Calculated properties

| formula | symmetry | system | theory | result |
|---|---|---|---|---|
| Hf6Fe5Ni | Immm | (001) surface, 19.8 Å film | HISS | calculated band gap 0.00 eV |
| rhombohedral potassium strontium bromide (KSrBr3) | R-3 | Se_Br defect, x_Se = 16.7% | MS1 | net spin moment of the cell 1 μB; largest spin moment on one atom 0.526 μB |
| monoclinic intermetallic Y5Ir2(001) | C2/c | 7.1-Å-thick slab | DFT (r2SCAN) | density of states within about 0.2 eV of the Fermi level 0.964 states/eV per atom |
| ScGaAlN3 | Cmc21 | neutral Sc vacancy, 24-atom cell | PBEsol+SOC | net spin moment of the cell 2.96 μB; largest spin moment on one atom 0.705 μB; largest orbital moment on one atom, in size 0.001 μB |